Simulation summary

- Zr4CoCu (space group #65): r2SCAN (remark: without LO-TO splitting) highest zone-center phonon 225 cm⁻¹
- Sr2CuZnO4 (space group #123), biaxially strained by +2% in the (001) plane: PBEsol (remark: without LO-TO splitting) highest zone-center phonon 748 cm⁻¹
- SrMgPd2 (space group #166): MACE-MPA-0 (machine-learned potential) (remark: without LO-TO splitting) highest zone-center phonon 258 cm⁻¹
- MgInAlO4 (space group #160), uniaxial strain ∥ [0001]: +3%: r2SCAN (remark: without LO-TO splitting) highest zone-center phonon 686 cm⁻¹
- Fe5Pt (space group #65): HSE06 (remark: doubtful: the run may have ended in a false, metastable or unconverged electronic or spin state; without LO-TO splitting) highest zone-center phonon 283 cm⁻¹
- K2CaTe2 (space group #72): PET-OMAD-S+D3(BJ) (machine-learned potential) (remark: without LO-TO splitting) highest zone-center phonon 261 cm⁻¹
- NbSe2Cl2 (space group #12): optB88-vdW (remark: without LO-TO splitting) highest zone-center phonon 334 cm⁻¹
- W2AuPd3 (space group Pmm2), +2.4% uniaxial strain along [001]: PBEsol (remark: without LO-TO splitting) highest zone-center phonon 215 cm⁻¹